* gas-phase dissociative ionization e⁻ + n-C3F7 → C2F4⁺ + CF3 + 2 e⁻, parent molecule: heptafluoropropyl radical: r2SCAN-D4//ωB97X-D3(BJ) (remark: not checked against measurements) reaction threshold energy from thermochemistry at 0 K 11.34 eV
* amorphous indium gallium zinc oxide with an atomic ratio of In:Ga:Zn = 1:1:4, Zn atom (bonded to 4 O; 3.64 Å from the defect) at interstitial H (charge +1; as a hydroxyl; nearest metals Ga at 2.5 Å, Zn at 2.5 Å, Zn at 2.5 Å, Zn at 2.6 Å and Zn at 2.9 Å): HSE06 on r2SCAN geometries (remark: such values missed their lab check; a learned potential made the glass) zinc-67 quadrupolar coupling C_Q 12.7 MHz
* added Bi atom in a-Ti42C17N41, relaxed from the largest voids, mean over sites: PBEsol on r2SCAN geometries (remark: not checked against measurements; a learned potential made the glass; the glass settled further at some sites) solution energy with bulk bismuth as the reference state 1.10 eV
* amorphous ternary oxide containing indium and zinc in a mole ratio of 1 to 3, O atom (bonded to 3 In and 1 Zn; 3.86 Å from the defect) at an O vacancy holding two H (charge 0; as two H on metals; the missing O was bonded to 3 In and 1 Zn; nearest metals In at 2.1 Å, Zn at 2.1 Å, In at 2.2 Å, In at 2.6 Å and Zn at 2.9 Å): r2SCAN (remark: such values missed their lab check; a learned potential made the glass) ¹⁷O quadrupole coupling constant (C_Q) -4.04 MHz, asymmetry parameter of the nuclear quadrupole interaction 0.75
* scandium-doped wurtzite GaN (16.7% of cation sites) with dopants filling consecutive basal planes in turn, stress-free, Ga40Sc8N48 cell: r2SCAN a 3.234 angstrom, unit-cell parameter c 5.241 angstrom
* gas-phase dissociative electron attachment e⁻ + Ir(Me-amd)(cod) → Ir(Me-amd)⁻ (rearranged) + cod, Me-amd: N,N'-dimethylacetamidinato, cod: 1,5-cyclooctadiene: PBE0-D3(BJ)//ωB97X-D3(BJ) (remark: not checked against measurements; includes a large, rough spin-orbit shift) reaction threshold energy from thermochemistry at 0 K 4.32 eV
* SiF(CH3)3_ads on ruthenium (0001): r2SCAN+rVV10//rev-vdW-DF2 (remark: the same calculation in rev-vdW-DF2 missed its lab check) E_ad (negative = bound) -0.66 eV, formation energy ΔE_f with respect to gaseous CH4, SiH4, HF and H2 -1.40 eV
* hafnium oxide (HfO2), recoiling O atom, monoclinic baddeleyite structure, axes a < b < c, β = 99°, bonded to 4 Hf, 192-atom cell at 0 K, kicked along [-1 0.34 0.28], 20° from pointing at a bonded neighbour, on a line that passes 0.7 Å from the Hf atom 2.0 Å ahead, one trajectory after a recoil of 29.7 eV: r2SCAN molecular dynamics (remark: the pseudopotentials are a few % off in the closest collision) instantaneous KE of the primary recoil (t = 28.26 fs) 6.78 eV, instantaneous KE of the primary recoil (t = 42.46 fs) 1.07 eV, instantaneous KE of the primary recoil (t = 61.99 fs) 0.08 eV, instantaneous KE of the primary recoil (t = 92.83 fs) 1.41 eV, instantaneous KE of the primary recoil (t = 140.58 fs) 0.08 eV, instantaneous KE of the primary recoil (t = 210.61 fs) 0.15 eV
* reactant complex of the gas-phase ligand exchange MoCp2Cl2 + AlH3 → MoHCp2Cl + AlH2Cl, singlet: PW6B95-D3(BJ)//ωB97X-D3(BJ) (remark: not checked against measurements) enthalpy relative to the separated reactants at 298 K -115.1 kJ mol⁻¹
* K-Sr-In compound K2SrIn7 (Cmcm, No. 63), r2SCAN structure, axes a < b < c: r2SCAN with spin–orbit coupling + Boltzmann transport with a constant relaxation time (remark: the same calculation in r2SCAN missed its lab check on Hall coefficients for a constant mean free path) low-field Hall coefficient R_0 for H ∥ a at T = 295 K -5.79 ×10⁻¹⁰ m³/C, low-field ordinary Hall constant at 295 K for a field applied along the b direction (positive if hole-like) 17.4 ×10⁻¹⁰ m³/C, ordinary Hall coefficient R_0 in the low-field limit (T = 295 K, H ∥ c, negative for electrons) 13.2 ×10⁻¹⁰ m³/C, directionally averaged low-field Hall coefficient R_0 at T = 295 K 8.27 ×10⁻¹⁰ m³/C
* an O vacancy holding two H in amorphous Ga2O3, mean over sites: DD-PBE0 (remark: a learned potential made the glass; not checked against measurements) smallest single-jump barrier from two H on metal atoms to molecular H2 in the 0 charge state 1.49 eV, lowest single-jump barrier, M–H → M′–H, charge 0 0.88 eV, lowest single-step barrier from two metal-bound H atoms to one metal-bound H and a hydroxyl in charge state 0 1.45 eV
* intermediate in the aqueous cleavage of the Si-O bond of Si(OH)3-OSi(OH)3 (a cluster model of SiO2) by acid hydrolysis with H3O⁺, no further explicit waters, etchant at 1 mol/L, associative path; at this point: adduct: B3LYP-D4/C-PCM internuclear distance of the scissile Si–O bond to the leaving group 1.925 angstrom
* the reaction NH2* + O* → NH* + OH* on Al-terminated Al3Ti(110): r2SCAN+rVV10//rev-vdW-DF2 (remark: the same calculation in rev-vdW-DF2 missed its lab check) activation barrier from reactants adsorbed at infinite separation 0.87 eV
* rutile MgF2 (P42/mnm), As on Mg's site: DD-RSH-CAM zero-phonon line for hole capture in charge state 0 9.05 eV, Franck–Condon shift for hole capture at charge 0 2.76 eV, mean phonon energy E_ph for capture of a hole by the 0 charge state 46 meV, lower bound on the Huang–Rhys factor S for hole capture in charge state 0 59.6, classical activation barrier to radiationless hole capture at a centre of charge 0 3.57 eV, emission peak energy for radiative hole capture in charge state 0 6.28 eV
* CH3C(O)O_ads on molybdenum (111): optB88-vdW//rev-vdW-DF2 (remark: the same calculation in rev-vdW-DF2 missed its lab check) formation energy referenced to gas-phase CH4, H2O and H2 -0.19 eV
* amorphous In-Ga-Zn oxide (In:Ga:Zn = 2:1:3), In atom (with a share of the trapped electrons; neighbours O at 2.08, 2.17, 2.21 and 2.29 Å; nearest metal In at 2.82 Å; 2.67 Å from the defect) at interstitial H (charge -1; as a hydroxyl; nearest metals Zn at 2.4 Å, Ga at 2.5 Å, In at 2.7 Å, In at 2.7 Å and In at 2.7 Å): LAK ΔSCF on r2SCAN geometries (remark: not checked against measurements; a learned potential made the glass; metals trap two of the electrons, and in HSE06 such forms are almost never as stable as charge +1; includes a lasting rearrangement of the glass; without the cell's charged background, about 0.2 eV higher per unit of positive charge) In 3d core-level binding energy shift relative to the In average in the defect-free film -0.13 eV
* the gas-phase ion-pair formation e⁻ + AlCl3(NCMe) → AlCl2(NCMe)⁺ + Cl⁻ + e⁻, NCMe: acetonitrile: ωB97M-V//ωB97X-D3(BJ) (remark: not checked against measurements) reaction threshold energy from thermochemistry at 0 K 7.39 eV
* monoclinic (P21/c) HfO2 with Ce on 6.25% of cation sites, the dopants filling adjacent cation planes in turn, normal to the polar phase's b axis, stress-free, Hf30Ce2O64 cell: r2SCAN+rVV10 (remark: not checked against measurements) direction-averaged optical permittivity 4.72
* parallel-aligned WSe2 bilayer undergoing in-plane interlayer translation from AbA BcB to AbA CaC registry, under a vertical pressure of 2 GPa, sites lettered from the bottom, anions in capitals: LDA (remark: not checked against measurements) shear domain-wall energy per unit length in the FK model 1.411 eV/nm, γ_DW (tensile, Frenkel-Kontorova) 2.197 eV/nm, Frenkel–Kontorova soliton width for a tensile wall 4.48 nm
* Si-F bond breaking on halogen-etched silicon with H2O as the attacking species (Si(SiH3)3-F cluster, aq.), 3 further explicit waters, in pure water, associative path: DLPNO-CCSD(T)/CBS//B3LYP-D4 plus ωB97M-V/SMD solvation (remark: this method missed its lab check; in ωB97M-V/SMD it lies below a neighboring minimum, so is no barrier from that side) G(TS1) − ΣG(isolated reactants) at 25 °C (Si–O bond formation and 2 H transfers) 92.7 kJ mol⁻¹
* a-Al2O3 functionalized with OH at 7.2 groups/nm², surface Al atom (bonded to 5 O, and to F of the adsorbate; 3.5 Å below the adsorbate-free surface's top heavy atom) beside intact adsorbed ClF3, coverage 0.90 per nm²: HSE06 ΔSCF on r2SCAN+rVV10 geometries (remark: its lab check passed, but had no case like this; one small patch, and a learned potential made the glass; the surface is metastable, as it has a lower form; its calibration, in a metal, may not carry over; at best metastable, as a reacted form is lower) Al 2p3/2 binding energy (referenced to the vacuum level of the adsorbate-free surface, calibrated to one measured line) 79.25 eV
* the gas-phase reaction Ga(acac)3 → Ga(acac)2 + acac, acac: acetylacetonato: PBE0-D3(BJ) d(Ga-O) to the leaving ligand in the reactant 1.959 angstrom, total bond order to the leaving ligand (Wiberg-Mayer analysis) 0.88, sum of Bader atomic charges over the leaving ligand in the reactant -0.70 e, electronic bond dissociation energy without fragment relaxation 487 kJ mol⁻¹
* hydrogen-covered germanium (111), band of the Ge-H stretch of GeH bonded to three Ge (one mode per cell) at the reacting site before the step GeH3(g) + H* → GeH4(g) (at a surface Ge atom), 1.2 nm² cell: PBEsol (remark: not checked against measurements) infrared intensity per cell for polarization perpendicular to the surface 22 km/mol
* non-crystalline InGaZnO4, reaction In-O + H2O → In-OH + H-O of one molecule with one In-O bond, at one 2.19 Å bond picked as typical, with the attacked In bonded to 6 O, and the leaving O to 4 In at angles of 108°, 112° and 139° to the bond: rev-vdW-DF2 on r2SCAN+rVV10 geometries (remark: the same calculation in r2SCAN+rVV10 missed its lab check on reaction energies; a learned potential made the glass; other bonds change too; the search is unsure in glasses with a metal; the attacked bond doesn't fully break) ΔE_r with respect to the isolated gas molecule and the empty glass host (exothermic if < 0) 0.85 eV
* wurtzite AlN, Al-site Li, charge -2: PBEsol Li-N bond length (3 nearest N atoms) 2.00 angstrom, Li–N bond-stretching force constant (3 nearest N neighbours) 2.1 eV/Å², separation between lithium and its 4th closest neighboring nitrogen atom 2.05 angstrom, k_stretch(Li–N) for the 4th nearest N 1.4 eV/Å²
* 2×1-reconstructed Si(001) with rebonded SB steps, otherwise H-terminated, reaction H2S(g) → SH* + H* (dissociative adsorption) at two neighbouring rebonded atoms at a step's foot (bare Si and bare Si), 4.73 nm² cell: r2SCAN+rVV10 (remark: not checked against measurements) adsorption energy of the reactant before it reacts (negative values mean binding) -0.57 eV, product energy referenced to the separated reactants -2.87 eV
* low-cristobalite SiO2(101) with 4.9 single silanol groups per square nanometre, reaction O-Hf(NEtMe)3* + H2Se → O-Hf(NEtMe)2(SeH)* + HNEtMe (co-reactant's ligand exchange; following O-H* + Hf(NEtMe)4 → O-Hf(NEtMe)3* + HNEtMe; the grafted Hf is bonded to one O and one OH of the surface), 1.63 nm² cell: rev-vdW-DF2//r2SCAN+rVV10 (remark: not checked against measurements; other bonds change too) energy of reaction between isolated reactants and isolated products -1.08 eV, reaction energy from separated reactants to adsorbed products, before desorption -0.49 eV
* single Rh adatom at an A-type step on Rh(111) with 50% In in the edge row, at every other site: transition-state theory on r2SCAN+rVV10 with PBEsol's prefactor (remark: this method missed its lab check on barriers; the slab's magnetism may be an artefact; the added element's arrangement is assumed) edge-diffusion jump rate per path along the base of the step at 25 °C 7.3 s⁻¹, edge-diffusion jump rate per path along the base of the step at 100 °C 1700 s⁻¹, edge-diffusion jump rate per path along the base of the step at 250 °C 820000 s⁻¹, edge-diffusion jump rate per path along the base of the step at 400 °C 2.5e+07 s⁻¹
* Ru(EtCp)2 adsorbed on Si0.5Ge0.5(100)-(2×1), with one H on each dimer atom, coverage 0.82 per nm², intact: HSE06-D3//r2SCAN+rVV10 (remark: not checked against measurements; one random arrangement of the alloy) energy of adsorption, negative when adsorption is favorable -0.79 eV
* clean (111) surface of platinum, reaction Hf(NMe2)4 → C8H23HfN4* + H* (by C-H scission; Hf(NMe2)4 = tetrakis(dimethylamido)hafnium) at a full inhibitor layer of 3-hexyne (bound by hexyne → C6H9* + ½ H2; 3.0 per nm²), less one molecule per cell,, 1.67 nm² cell: optB88-vdW//r2SCAN+rVV10 (remark: not checked against measurements) E_TS relative to the separated reactants -0.64 eV, E_TS − E_IS, with the adsorbed state as initial state (IS) 0.60 eV, change in transition-state energy on inhibition, inhibited minus uninhibited, most favourable site on each surface 2.27 eV, reaction energy to the adsorbed products, relative to the separated reactants -1.06 eV
* Cl + Ir system (two neutral atoms in free space), lowest electronic state found, classical scattering by the repulsive part of the potential, Cl striking Ir at rest, by laboratory energy: scalar-relativistic r2SCAN (remark: not checked against measurements) nuclear stopping cross-section S_n(E) at E = 118 eV 125 eV Å², nuclear stopping cross-section S_n(E) at E = 355 eV 241 eV Å², nuclear stopping cross-section S_n(E) at E = 1184 eV 440 eV Å², nuclear stopping cross-section S_n(E) at E = 3553 eV 679 eV Å²
* beta-Si3N4 (P63/m), Se on N's site, 2c (on the threefold axis) N site, charge +1, no free-carrier scattering, 1e20 defects/cm³, averaged over directions: PBEsol (partly with r2SCAN force constants) + T-matrix and Boltzmann transport (remark: the same calculation in r2SCAN missed its lab check on dopants that give free carriers; the defect's scattering is probably a little low; this method makes the pure crystal's conductivity far too high) lattice thermal conductivity at 300 K with defect scattering from force-constant changes only 104 W/mK